Simulation summary

With r2SCAN+U, we obtain for CuMg2F6 (space group Cmce) a Cu 3d electron count per atom (filled states) of 9.1, an occupied Cu 3d band center relative to the valence band maximum of -2.30 eV, a F 2p electron count per atom (filled states) of 5.8 and an occupied F 2p band center relative to the valence band maximum of -2.38 eV.
Calculations on LiBa2CuAs2 (space group P-6m2) with r2SCAN+rVV10 yield an As 4p electron count per atom (filled states) of 4.8 and an occupied As 4p band center relative to the valence band maximum of -1.88 eV.
Calculations on CaLaPd5Si2 (space group P4/mmm) with r2SCAN yield a La 5d electron count per atom (filled states) of 2.2, a centroid of the occupied La 5d PDOS (E_F = 0) of -3.16 eV, a La 4f electron count per atom (filled states) of 0.2, a centroid of the occupied La 4f PDOS (E_F = 0) of -2.92 eV, a Pd 4d electron count per atom (filled states) of 9.3 and a centroid of the occupied Pd 4d PDOS (E_F = 0) of -3.48 eV.
Calculations on Ca4Bi2Te (space group I-42d) with r2SCAN+rVV10 yield a Te 5p electron count per atom (filled states) of 5.3 and an occupied Te 5p band center relative to the valence band maximum of -3.09 eV.
Calculations on ScNi4Ag (space group F-43m) with r2SCAN yield a Sc 3d electron count per atom (filled states) of 2.0, a centroid of the occupied Sc 3d PDOS (E_F = 0) of -2.29 eV, a Ni 3d electron count per atom (filled states) of 8.9, a centroid of the occupied Ni 3d PDOS (E_F = 0) of -1.84 eV, an Ag 4d electron count per atom (filled states) of 9.8 and a centroid of the occupied Ag 4d PDOS (E_F = 0) of -5.05 eV.
With r2SCAN, we obtain for TiNiAl5 (space group P4/mmm) a Ti 3d electron count per atom (filled states) of 3.1, a centroid of the occupied Ti 3d PDOS (E_F = 0) of -2.12 eV, a Ni 3d electron count per atom (filled states) of 8.9, a centroid of the occupied Ni 3d PDOS (E_F = 0) of -3.08 eV, an Al 3p electron count per atom (filled states) of 2.2 and a centroid of the occupied Al 3p PDOS (E_F = 0) of -4.18 eV.
Calculations on LaZn11Ge (space group C2/m) with r2SCAN yield a La 5d electron count per atom (filled states) of 3.3, a centroid of the occupied La 5d PDOS (E_F = 0) of -2.42 eV, a La 4f electron count per atom (filled states) of 0.2, a centroid of the occupied La 4f PDOS (E_F = 0) of -1.68 eV, a Zn 3d electron count per atom (filled states) of 10 and a centroid of the occupied Zn 3d PDOS (E_F = 0) of -7.85 eV.
With r2SCAN+rVV10, we obtain for C16H19NO3 (space group P-1) a C 2p electron count per atom (filled states) of 2.8, an occupied C 2p band center relative to the valence band maximum of -4.80 eV, a H 1s electron count per atom (filled states) of 0.7, an occupied H 1s band center relative to the valence band maximum of -5.60 eV, an O 2p electron count per atom (filled states) of 4.5 and an occupied O 2p band center relative to the valence band maximum of -4.27 eV.
With r2SCAN+rVV10, we obtain for 0D Cs3Sb2I9 a Cs 5p electron count per atom (filled states) of 6.0, an occupied Cs 5p band center relative to the valence band maximum of -8.14 eV, a Sb 5s electron count per atom (filled states) of 2.0, an occupied Sb 5s band center relative to the valence band maximum of -8.39 eV, a Sb 5p electron count per atom (filled states) of 2.4 and an I 5p electron count per atom (filled states) of 5.4.
With r2SCAN, we obtain for Sr3Al4Sn2 (space group P-62m) an Al 3p electron count per atom (filled states) of 2.3, a centroid of the occupied Al 3p PDOS (E_F = 0) of -2.84 eV, a Sn 5s electron count per atom (filled states) of 1.5, a centroid of the occupied Sn 5s PDOS (E_F = 0) of -7.25 eV, a Sn 5p electron count per atom (filled states) of 3.5 and a centroid of the occupied Sn 5p PDOS (E_F = 0) of -1.94 eV.
With r2SCAN, we obtain for Li2TiOsO6 (space group R3) a Ti 3d electron count per atom (filled states) of 2.0, a centroid of the occupied Ti 3d PDOS (E_F = 0) of -4.57 eV, an Os 5d electron count per atom (filled states) of 5.0, a centroid of the occupied Os 5d PDOS (E_F = 0) of -5.57 eV, an O 2p electron count per atom (filled states) of 4.9 and a centroid of the occupied O 2p PDOS (E_F = 0) of -4.01 eV.
With r2SCAN, we obtain for Y3Cu2In (space group P4/mmm) an Y 4d electron count per atom (filled states) of 2.2, a centroid of the occupied Y 4d PDOS (E_F = 0) of -1.99 eV, a Cu 3d electron count per atom (filled states) of 9.7, a centroid of the occupied Cu 3d PDOS (E_F = 0) of -3.18 eV, an In 5s electron count per atom (filled states) of 1.1 and a centroid of the occupied In 5s PDOS (E_F = 0) of -5.81 eV.